{"compound": "germanium carbide", "space_group": "R-3m, rhombohedral", "system": "at 4.5 GPa", "method": "PBE+D3(BJ)", "volume [Å³ per atom]": 13.8}